Computed values

crystal	system	functional	remark	result
a-In–Ga–Zn–O with cation ratio In:Ga:Zn = 1:1:2	O atom (bonded to 2 Ga and 1 Zn; 2.83 Å from the defect) at an O vacancy holding one H (charge +1; as H on metal; the missing O was bonded to 1 Ga and 2 Zn; nearest metals Ga at 1.8 Å, Zn at 2.0 Å, Zn at 2.5 Å, Zn at 3.5 Å and Zn at 3.7 Å)	HSE06 on r²SCAN geometries	such values missed their lab check; a learned potential made the glass	¹⁷O QCC (C_Q) 5.88 MHz
a-In–Ga–Zn–O with cation ratio In:Ga:Zn = 1:2:1	O atom (bonded to 2 In, 1 Ga and 1 Zn; 3.25 Å from the defect) at interstitial H (charge -1; as a hydroxyl; nearest metals Ga at 2.5 Å, Ga at 2.6 Å, Ga at 2.6 Å, In at 2.7 Å and Ga at 3.4 Å)	DFT (r2SCAN)	such values missed their lab check; a learned potential made the glass; metals trap two of the electrons, and in HSE06 such forms are almost never as stable as charge +1; includes a lasting rearrangement of the glass	¹⁷O QCC (C_Q) -2.02 MHz; EFG asymmetry parameter η 0.60
amorphous InGaZnO4 of low density (5.53 g/cm³)	O atom (bonded to 1 In and 2 Ga; 3.02 Å from the defect) at an O vacancy (charge +2; the missing O was bonded to 2 In, 1 Ga and 1 Zn; nearest metals Zn at 2.2 Å, In at 2.5 Å, In at 2.6 Å, Ga at 3.0 Å and Ga at 3.3 Å)	HSE06 on r²SCAN geometries	such values missed their lab check; a learned potential made the glass; includes a lasting rearrangement of the glass	¹⁷O QCC (C_Q) 5.94 MHz
a-In–Ga–Zn–O with cation ratio In:Ga:Zn = 3:2:1	O atom (bonded to 2 In and 1 Ga; 2.41 Å from the defect) at an O vacancy (charge +2; the missing O was bonded to 2 In and 1 Ga; nearest metals In at 2.0 Å, In at 2.4 Å, Ga at 2.6 Å, Ga at 3.0 Å and Ga at 3.4 Å)	DFT (r2SCAN)	such values missed their lab check; a learned potential made the glass	¹⁷O QCC (C_Q) 4.97 MHz; EFG asymmetry parameter η 0.51
amorphous form of Ga2O3	O atom (bonded to 3 Ga; 3.98 Å from the defect) at an O vacancy holding two H (charge 0; as two H on metals; the missing O was bonded to 4 Ga; nearest metals Ga at 1.8 Å, Ga at 2.1 Å, Ga at 2.2 Å, Ga at 2.3 Å and Ga at 3.2 Å)	DFT (r2SCAN)	such values missed their lab check; a learned potential made the glass	¹⁷O QCC (C_Q) 5.43 MHz; EFG asymmetry parameter η 0.52
amorphous oxide of In and Ga in the atomic ratio 1:1	O atom (bonded to 3 In; to 3 In and 1 Ga without the defect; 2.59 Å from the defect) at interstitial H (charge -1; as a hydroxyl; nearest metals Ga at 2.4 Å, Ga at 2.5 Å, In at 2.7 Å, In at 2.7 Å and Ga at 2.7 Å)	HSE06 on r²SCAN geometries	such values missed their lab check; a learned potential made the glass; metals trap two of the electrons, and in HSE06 such forms are almost never as stable as charge +1; includes a lasting rearrangement of the glass	¹⁷O QCC (C_Q) 4.01 MHz
a-In–Ga–Zn–O with cation ratio In:Ga:Zn = 4:1:1	O atom (bonded to 4 In; 3.29 Å from the defect) at an O vacancy (charge 0; the missing O was bonded to 3 In and 1 Ga; nearest metals Ga at 1.5 Å, In at 1.8 Å, In at 2.3 Å, In at 2.8 Å and In at 3.8 Å)	LAK on r²SCAN geometries	such values missed their lab check; a learned potential made the glass	¹⁷O QCC (C_Q) -2.04 MHz
a-In–Ga–Zn–O with cation ratio In:Ga:Zn = 10:1:1	O atom (bonded to 2 In and 1 Ga; 3.33 Å from the defect) at an O vacancy holding one H (charge -1; as H on metal; the missing O was bonded to 3 In; nearest metals In at 2.1 Å, In at 2.1 Å, In at 3.1 Å, In at 3.6 Å and Ga at 3.7 Å)	LAK on r²SCAN geometries	such values missed their lab check; a learned potential made the glass; it may ionize in a larger cell; metals trap two of the electrons, and in HSE06 such forms are almost never as stable as charge +1; includes a lasting rearrangement of the glass	¹⁷O QCC (C_Q) 4.91 MHz
a-In–Ga–Zn–O with cation ratio In:Ga:Zn = 3:1:2	O atom (bonded to 2 In and 1 Zn; 3.85 Å from the defect) at interstitial H (charge -1; as H on metal; nearest metals Zn at 1.8 Å, In at 1.9 Å, In at 2.8 Å, Zn at 3.1 Å and Ga at 3.3 Å)	DFT (r2SCAN)	such values missed their lab check; a learned potential made the glass; usually not the lowest form at this charge	¹⁷O QCC (C_Q) 4.12 MHz; EFG asymmetry parameter η 0.55
a-In–Ga–Zn–O with cation ratio In:Ga:Zn = 2:1:3	O atom (bonded to 2 In and 2 Zn at 1.98 to 2.21 Å) (the higher in coupling of 2 such), no defects, quench #2	HSE06 on r²SCAN geometries	such values missed their lab check; a learned potential made the glass	¹⁷O QCC (C_Q) -1.55 MHz
a-In–Ga–Zn–O with cation ratio In:Ga:Zn = 2:3:1	O atom (bonded to 2 Ga and 2 Zn; 2.64 Å from the defect) at interstitial H (charge -1; as H on metal; nearest metals Zn at 1.6 Å, Ga at 1.9 Å, Zn at 2.3 Å, Ga at 2.8 Å and Ga at 3.0 Å)	LAK on r²SCAN geometries	such values missed their lab check; a learned potential made the glass; usually not the lowest form at this charge; the sign means little, as η is near 1	¹⁷O QCC (C_Q) -1.46 MHz
amorphous oxide of In and Zn in the atomic ratio 1:1	O atom (bonded to 3 In and 1 Zn at 1.90 to 2.21 Å), no defects, quench #4	r²SCAN with semicore states	such values missed their lab check; a learned potential made the glass	¹⁷O QCC (C_Q) -1.58 MHz
amorphous In-Ga-Zn oxide (In:Ga:Zn = 5:1:6)	O atom (bonded to 2 In, 1 Ga and 1 Zn; 3.94 Å from the defect) at an O vacancy holding one H (charge -1; as H on metal; the missing O was bonded to 1 In and 3 Zn; nearest metals Zn at 1.6 Å, Zn at 1.8 Å, In at 2.0 Å, Zn at 2.2 Å and Zn at 3.1 Å)	LAK on r²SCAN geometries	such values missed their lab check; a learned potential made the glass; it may ionize in a larger cell; metals trap two of the electrons, and in HSE06 such forms are almost never as stable as charge +1	¹⁷O QCC (C_Q) 3.23 MHz
amorphous In-Ga-Zn oxide (In:Ga:Zn = 3:1:1)	O atom (bonded to 3 In and 1 Zn; 3.32 Å from the defect) at an O vacancy holding one H (charge +1; as H on metal; the missing O was bonded to 2 In and 2 Zn; nearest metals Zn at 2.0 Å, In at 2.1 Å, In at 2.4 Å, Zn at 2.6 Å and Zn at 3.1 Å)	HSE06 on r²SCAN geometries	such values missed their lab check; a learned potential made the glass; the sign means little, as η is near 1	¹⁷O QCC (C_Q) -2.38 MHz
a-In–Ga–Zn–O with cation ratio In:Ga:Zn = 5:1:3	O atom (bonded to 3 In and 1 Zn at 2.07 to 2.23 Å), no defects, quench #3	LAK on r²SCAN geometries	such values missed their lab check; a learned potential made the glass	¹⁷O QCC (C_Q) 1.99 MHz
amorphous In-Ga oxide (In:Ga = 1:5)	O atom (bonded to 1 In and 2 Ga; 2.72 Å from the defect) at an O vacancy (charge 0; the missing O was bonded to 1 In and 3 Ga; nearest metals Ga at 1.3 Å, In at 2.2 Å, Ga at 2.4 Å, Ga at 3.0 Å and In at 3.5 Å)	LAK on r²SCAN geometries	such values missed their lab check; a learned potential made the glass	¹⁷O QCC (C_Q) 3.52 MHz